{"compound": "ordered Mg₀.₅Hg₀.₅S", "space_group": "#115", "system": "-1% [100] uniaxial strain", "method": "r²SCAN", "lowest zone-center optical phonon frequency (negative if imaginary) [1/cm]": 50.40}
{"compound": "aluminum rhodium nickel carbide (AlRh₂NiC)", "space_group": "#123", "method": "HSE06", "lowest zone-center optical phonon frequency (negative if imaginary) [1/cm]": 85.43}